{"formula": "In2 S4 Zn1", "sg": "Pc", "xc": "r2SCAN+rVV10", "calculated density [g/cm^3]": 4.23, "decomposition energy (negative if stable) [meV/atom]": 33, "energy of cohesion [eV atom⁻¹]": 3.56, "measured": "In2 S4 Zn1 (layered hexagonal): density 4.38 g/cm³"}
{"formula": "Li2BeF4", "sg": "I-42d", "xc": "DFT-r2SCAN", "calculated density [g/cm^3]": 2.39, "decomposition energy (negative if stable) [meV/atom]": 7, "energy of cohesion [eV atom⁻¹]": 4.82}
{"formula": "PbS", "sg": "Pm-3m", "xc": "r2SCAN+rVV10", "calculated density [g/cm^3]": 8.41, "decomposition energy (negative if stable) [meV/atom]": 241, "energy of cohesion [eV atom⁻¹]": 3.52, "electronic DOS g(E_F) [per eV per atom]": 0.22, "measured": "PbS (NaCl type, Fm-3m): cohesive energy 135.9 kcal/mol; PbS (cubic, Fm-3m): density 7.6 g/cm³ (298 K)"}
{"formula": "BaGaSnH", "sg": "P3m1", "xc": "DFT-PBE", "calculated density [g/cm^3]": 5.50, "decomposition energy (negative if stable) [meV/atom]": -8, "energy of cohesion [eV atom⁻¹]": 3.00}